Calculated properties

Crystal & Space group & Case & Theory & Result \\
\hline
InGaAlN3 & P21 & (100) surface, 9.8 Å film & r²SCAN & ionization potential 5.54 eV \\
zincblende InAs & #216 & substitutional Al on the In site, substituted fraction x = 1/16 & SevenNet-0 (machine-learned potential) & substitutional energy -0.56 eV \\